Within r2SCAN+rVV10, NiMnSi (space group Pnma) is found to have a density of 6.62 g/cm³, an energy above competing phases of -71 meV/atom, a cohesive energy of 4.94 eV/atom and a states at Fermi level of 0.22 per eV per atom.